[r²SCAN] La12Ni6Ga (space group Im-3): average energy of a set of vacancies = 1.26 eV
[r²SCAN] Ni2Ga3Ge (space group R3m), (01-12) slab, no spin: specific surface energy = 1.22 J/m²
[r2SCAN+rVV10, with faces that a learned potential relaxed and DFT didn't] LaMgHg (space group P-62m): E_f (5 nm NP, from slabs relaxed by MLIP, not DFT) = -0.269 eV/atom
[r²SCAN] ThSi2-type gadolinium disilicide: average volume per atom = 19.4 Å³/atom
[r²SCAN] orthorhombic La2CoO4 (space group Cmce), (1 3 1) slab: specific surface energy = 1.04 J/m²
[r2SCAN, against HSE06's band edges] perovskite strontium germanate, Cr(Ge) defect: donor level below the CBM = 0.90 eV, acceptor transition level relative to the valence band maximum = 1.81 eV, depth of the deepest CTL from the closest band edge = 0.90 eV
[r2SCAN+U] MnSnTeO6 (space group P321): average volume per atom = 12.0 Å³/atom
[r²SCAN] Co7PdSi16 (space group Fm-3m), (1 1 1) slab, no spin: specific surface energy = 1.54 J/m²
[r2SCAN+D4] Y3C (space group P-3m1), (01-12) slab: specific surface energy = 1.01 J/m²
[r²SCAN] VRh4Pt4 (space group I4/mmm): compression modulus = 274 GPa
[r²SCAN] K4Au8Ga (space group C2/m), (1 0 1) slab: specific surface energy = 0.49 J/m²
[r²SCAN] BaCaPb (space group Pnma): E_form = -0.78 eV/atom
[r²SCAN] Mn3Pd7 (space group C2/m), (5 1 0) slab: E_ads of CO (r2SCAN) = -2.034 eV
[r²SCAN] Mg14AlBi (space group P-6m2), (20-21) surface: specific surface energy = 0.65 J/m²
[DD-r2SCANH with spin-orbit coupling] zinc-blende GaN (space group F-43m): theoretical bandgap energy = 3.43 eV [lab value: band gap 3.23 eV (zincblende, 298 K)]
[r2SCAN+D4] Tm2Te5 (space group Cmcm): E_form = -1.12 eV/atom
[r2SCAN+U] Ga4V2O9 (space group C2/m): elastic shear modulus = 58 GPa, Young's modulus = 156 GPa
[HSE] Li4Hf3S8 (space group R-3m): theoretical bandgap energy = 1.58 eV
[r²SCAN] Sc7Pd2Te2 (space group Imm2): compression modulus = 78 GPa
[PET-OMATPES, in a cluster expansion on structures that the potential relaxed and DFT didn't] Heusler Co2TiSi, pair: Si Ti: fraction of antisite defects at 1000 K (ML potential cluster expansion) = 0.0 %, chemical ordering energy from a cluster expansion fitted to a machine-learning potential = 198 meV per atom
[r²SCAN] Tb2OsAl4Si2 (space group I4/mmm), (0 0 1) slab: E_ads of OH (r2SCAN) = -1.27 eV, meta-GGA (r2SCAN) adsorption energy for *Cl = -2.05 eV, E_ads(Cl) − E_ads(OH) (r²SCAN) = -0.78 eV
[r²SCAN] sodium thallide (space group Fd-3m), (1 0 0) slab: electron work function = 3.01 eV
[r2SCANh] Sr24W7TeO48 (space group P-1): theoretical bandgap energy = 4.47 eV
[r²SCAN] NaTa2N3 (space group P-3m1): elastic shear modulus = 109 GPa, Young's modulus = 271 GPa